Simulation summary

| crystal | space group | theory | G [GPa] | Young's modulus (Y) [GPa] | ν | density ρ [g/cm³] | hydrostatic bulk modulus [GPa] | universal anisotropy index (5G_V/G_R + K_V/K_R − 6) |
|---|---|---|---|---|---|---|---|---|
| C22H16N2O2 | P-1 | r2SCAN+rVV10 | 7.8 | 20.4 | 0.31 | 1.54 | 15.4 | 8.4 |